First-principles data

Q: What does PBE+D3(BJ) give for Pt₂Ta₂S₅ClSe₂ (Cm) (near configuration) (remark: doubtful: the cells may differ in a second way, such as a distortion that only some of them made, so their differences needn't come from the stated change)?
A: The density of states N(E) averaged over approximately EF ± 0.4 eV is 0.379 states/eV per atom.

Q: What does r²SCAN give for a (001)-oriented surface of rock salt MgS (Fm-3m) (10.4 Å thick film)?
A: The ionisation energy is 5.82 eV.

Q: What does SevenNet-l3i5 (machine-learned potential) give for HfGeZrTiO₈ (P2)?
A: The Hill-averaged shear modulus GH is 44.54 GPa, the Hill-averaged Young's modulus is 123.2 GPa, the maximum zone-centre vibrational frequency of the computational cell is 796.0 cm⁻¹, the mixing energy relative to Hf₂ZrTiO₈ and Ge₂ZrTiO₈ in the C222 structure is -1.176 meV/atom, the VRH Poisson's ratio is 0.384 and the aggregate compressional wave velocity VP is 6.505 km s⁻¹.

Q: What does WC give for a (0001)-oriented surface of hcp Lu (5.5 Å thick film)?
A: The density of states N(E) averaged over approximately EF ± 0.2 eV is 2.700 states/eV per atom.

Task: estimate the GGA-PBEsol result for MnFeGa2F10 (C2/m).
Answer: volume 12.9 Å3/atom

Task: estimate the GGA-PBE result for neutral Cu_{S} (next to 2 Cu and 4 Ga) in GaCuS₂ (P4/mmm) (supercell of 32 atoms).
Answer: density of states N(E) averaged over approximately EF ± 0.4 eV 0.376 states/eV per atom

Task: estimate the GGA-PBE result for neutral V_{Se} in Se (P3₁21) (27-atom supercell, referenced to the pure elements) (remark: doubtful: it includes the strain energy of another functional's geometry).
Answer: ΔEf 0.92 eV

Q: What does PBE+D3(BJ) give for neutral Na_{Al} in α-AlNaO₂ (R-3m) ((0001) biaxial strain ε = +1.2% (indexed on the ordered crystal's axes), 28 atoms per cell)?
A: The net spin magnetisation per cell is 2 μB and the largest atomic spin magnetic moment is 0.263 μB.